Computed values

monoclinic ZrO2 in P21/c, Sc on Zr's site next to a vacancy of O, charge +2, spin 1/2, on the O site with 3 Zr at a mean 2.09 Å, about C1 symmetry, nucleus: Sc with 6 O at 2.04 to 2.17 Å, part of the defect, 2.17 Å from the atom with the most spin by DD-PBE0 on HSE06 geometries (remark: not checked against measurements; the sign means little, as η is near 1) → quadrupole coupling eQVzz/h of ⁴⁵Sc -29.7 MHz
wurtzite AlN in #186, Sc replacing Al next to Ca replacing Al, charge 0, spin 1/2, about C1 symmetry, nucleus: Sc with 5 N at 2.01 to 2.88 Å, part of the defect, 4.0 Å from the atom with the most spin by PBEsol on HSE06 geometries (remark: not checked against measurements) → quadrupole coupling eQVzz/h of ⁴⁵Sc -9.14 MHz